Calculations on a pair made of interstitial H and an Al vacancy defect in theta-Al<sub>2</sub>O<sub>3</sub> with DFT-r2SCAN (remark: v_Al–H_i(-4) may not be converged) yield a metastable trap level E<sub>t</sub> − E<sub>v</sub> (3−/4−) of 3.57 eV. Calculations on interstitial H in Au(SeO3)Cl (P-1) (in equilibrium with the phases into which the crystal would decompose) with r2SCAN+rVV10 with HSE06 band edges yield a formation energy for E<sub>F</sub> in the middle of the band gap of 0.41 eV.